GGA-PBEsol gives a neutral Zn-on-Mg antisite in MgZn5S5Te (P3m1) (48-atom cell, from the pure elements) a formation energy E_f of 1.1 eV.